Computed values

compound; system; functional; Ag–N(ring) Wiberg bond index
aqueous-phase [Ag(C3H4N2)2]+; "linear, singlet, ligand bound by 2 ring N, protonated at ring N ×2; ligand, in any protonation state: imidazole"; ωB97M-V/SMD//B3LYP-D4 with no outer waters; 0.29